DFT results

Q: What does r²SCAN give for GaAlInB2N5 [Cm] (-1.6% biaxial strain in the (001) plane)?
A: The lowest optical phonon at the zone centre (negative if imaginary) is 114.8 cm⁻¹, the mean electronic relative permittivity is 5.465 and the long-wavelength refractive index (mean over directions) is 2.338.

Q: What does PET-OMAD-S (machine-learned potential) give for Sb4GaNAs4 [I-4]?
A: The lowest optical phonon at the zone centre (negative if imaginary) is 51.36 cm⁻¹.

Task: estimate the GGA-PBEsol result for Zr3Ti3Ge2As [P-62m].
Answer: lowest optical phonon at the zone centre (negative if imaginary) 138.8 cm⁻¹

Task: estimate the r²SCAN result for Nb3Au2 [I4/mmm] (-1.5% uniaxial strain along [100]).
Answer: lowest optical phonon at the zone centre (negative if imaginary) 89.17 cm⁻¹

Task: estimate the GFN1-xTB (tight binding) result for ordered Sn0.5Ge0.5 [P3m1].
Answer: lowest optical phonon at the zone centre (negative if imaginary) 28.30 cm⁻¹

Task: estimate the SevenNet-0 (machine-learned potential) result for V2MnFe [Fm-3m].
Answer: lowest optical phonon at the zone centre (negative if imaginary) 127.6 cm⁻¹

Task: estimate the GGA-PBEsol result for RbKCaSnO4 [P2/m] (-3% biaxial strain in the (001) plane).
Answer: lowest optical phonon at the zone centre (negative if imaginary) 81.53 cm⁻¹, mean electronic relative permittivity 3.715 and long-wavelength refractive index (mean over directions) 1.927

Task: estimate the HISS result for KLi2F3 [Immm] (+0.8% biaxial strain in the (010) plane).
Answer: lowest optical phonon at the zone centre (negative if imaginary) 125.8 cm⁻¹